Computed values

single Rh atom on freestanding pristine monolayer WS$_2$ in the 1H phase; r2SCAN+rVV10 (remark: not checked against measurements); barrier to pass through the sheet from where it lands: 4.67 eV
anatase TiO$_2$ (I4$_1$/amd, no. 141), Ge$_{\mathrm{Ti}}$, charge +1, spin 1/2, about Cs symmetry, nucleus: O with 1 Ge at 1.88 Å and 2 Ti at 1.93 to 2.04 Å, 2.64 Å from the atom with the most spin, mean of 2 alike; HSE06; net p spin on the atom (in its PAW sphere): 0.033 electrons
InGaZnO$_4$ quenched into the amorphous state at 3 K ps⁻¹, O atom (bonded to 1 In, 1 Ga and 1 Zn; 2.73 Å from the defect) at an O vacancy (charge 0; the missing O was bonded to 1 In, 1 Ga and 2 Zn; nearest metals Ga at 1.5 Å, Zn at 1.5 Å, In at 2.2 Å, Zn at 2.5 Å and Zn at 3.6 Å); r2SCAN (remark: not checked against measurements; a learned potential made the glass; with the core hole its sign may differ); initial-state O 1s binding-energy shift (relative to its element's mean in the defect-free film): -0.09 eV; initial-state O 1s binding-energy shift (relative to the same atom without the defect): 0.12 eV
quartz (SiO$_2$) (P3$_2$21, no. 154), C$_{\mathrm{i}}$, spin state with total moment 0 μB for defect charge +2 and 1 μB for defect charge +1; HSE06 (remark: the same atoms are lower as another defect; one charge is never the lowest (negative U); such energies were too low in their lab check); vertical emission energy if radiative (electron capture at charge +2): 2.44 eV; vertical photoionization energy (hole release from charge +2): 5.39 eV
gaseous NH, name: imidogen; ωB97M-V without VV10//ωB97X-D3(BJ); dipole moment: 1.54 D
SiCl2I2 adsorbed on Si-terminated CoSi2(111); detailed balance with unit sticking on optB88-vdW//rev-vdW-DF2 (remark: the same calculation in rev-vdW-DF2 missed its lab check on binding energies); log10 of the desorption rate constant in s⁻¹ (200 °C): 10.5; log10 of the desorption rate constant in s⁻¹ (300 °C): 11.6; log10 of the desorption rate constant in s⁻¹ (400 °C): 12.3
amorphous indium gallium zinc oxide with an atomic ratio of In:Ga:Zn = 4:2:3, O atom (of a hydroxyl; neighbours In at 2.13 Å (which has 5 O), Zn at 2.16 Å (4 O), In at 2.22 Å (5 O); H at 0.976 Å; 0.98 Å from the defect) at interstitial H (charge +1; as a hydroxyl; nearest metals In at 2.6 Å, In at 2.7 Å, Zn at 2.9 Å, In at 3.2 Å and In at 3.3 Å); r2SCAN ΔSCF (remark: a learned potential made the glass; without the cell's charged background, about 0.2 eV higher per unit of positive charge); core-level O 1s binding-energy shift (relative to its element's mean in the defect-free film): 1.84 eV
SiCl$_3$ + rearranged SiH$_3$O⁺ + 2e⁻ channel in the electron ionization of gas-phase SiCl$_3$(OSiH$_3$); CCSD(T)//ωB97X-D3(BJ) (remark: not checked against measurements); thermochemical threshold energy at 0 K: 12.05 eV
MnCl$_2$ (10$\bar{1}$4), reaction Mn* + 2 Cl* + CH4(g) → Mn vacancy + MnCl(CH3)(g) + HCl(g) at a top Mn atom (originally bonded to 5 Cl), in-plane supercell area: 1.58 nm2; rev-vdW-DF2//r2SCAN+rVV10 (remark: r2SCAN+rVV10 missed its lab check on which materials etch); overall reaction energy per atom removed: 4.33 eV
formation of the MoCl$_3$Br⁺/Cl⁻ ion pair in electron collisions with free MoCl$_4$Br molecules; B2GP-PLYP-D3(BJ)//ωB97X-D3(BJ) (remark: not checked against measurements); thermochemical threshold energy at 0 K: 6.99 eV
peroxide defect formed by hole self-trapping (charge state +2) in amorphous In-Ga-Zn-O (In:Ga:Zn = 1:2:1), on atoms within a few Å of an O site at the VBM, initial bond lengths O–Ga 1.88 Å and O–Zn 1.95, 2.00, 2.08 Å; HSE06 (remark: a learned potential made the glass; not checked against measurements, and a related check on crystals missed; a single hole may be bound too weakly; one site in one model; includes a lasting rearrangement of the glass; a lower form of another sort isn't counted); effective correlation energy U: -1.57 eV
wurtzite AlN (P63mc), interstitial C, charge -2, no free-carrier scattering, 1e20 defects/cm³, 300 K, relaxation-time approximation; PBEsol (partly with r2SCAN force constants) + T-matrix and Boltzmann transport (remark: the same calculation in r2SCAN missed its lab check on dopants that give free carriers; the defect's scattering is probably a little low; from a small supercell, whose images affect the defect strongly); phonon frequency (below which 50% of the heat is carried): 3.2 THz; phonon mean free path (below which 50% of the heat is carried): 330 nm
amorphous Si-O-C network in which 9% of the atoms are C and none are H (model stoichiometry Si$_{42}$C$_{10}$O$_{64}$), one Ar atom, at one supercell's bottleneck, ringed by 12 Si, 1 C and 11 O atoms and centred 2.79 Å from the nearest atom of the empty host, with a closest Ar–O contact of 2.88 Å; PBE0-D3(BJ) on r2SCAN+rVV10 geometries (remark: not checked against measurements; the glass is a bond-switching model; the top is approximate, as no saddle converged); barrier to permeation (highest point of the easiest path through the glass, relative to the free gas): -0.01 eV; barrier to diffusion (highest point of the easiest path through the glass, relative to the lowest site): 0.23 eV
clean NiSi(010) (Pnma setting, b the shortest axis), MoCl5 adsorbed, 1.13 nm² periodic slab model; rev-vdW-DF2//r2SCAN+rVV10 (remark: not checked against measurements; the slab has a lower form); molecular adsorption energy (negative if bound): -3.83 eV
CoF$_3$(H$_2$O)$_2$⁻ (aq), trigonal bipyramidal, quartet; ωB97M-V/SMD//B3LYP-D4 with no outer waters; intrinsic atomic orbital charge on Co: 1.44 e; mean intrinsic atomic orbital charge per F ligand: -0.85 e; mean intrinsic atomic orbital charge per water ligand: 0.06 e; intrinsic atomic orbital charge on the most positive H: 0.429 e; spin population on Co: 2.78
bixbyite In$_2$O$_3$ (Ia$\bar{3}$, no. 206), O$_{\mathrm{i}}$, q = -2; r2SCAN; Bader charge of O (one atom 0.0 Å from the defect's centre): -1.27 e; Bader charge of In (mean over 3 atoms 2.1 Å from the defect's centre): 1.96 e; Bader charge of In (one atom 2.2 Å from the defect's centre): 1.95 e; Bader charge of O (mean over 6 atoms 2.6 Å from the defect's centre): -1.28 e; Bader charge of O (mean over 3 atoms 3.5 Å from the defect's centre): -1.29 e; Bader charge of O (one atom 3.9 Å from the defect's centre): -1.29 e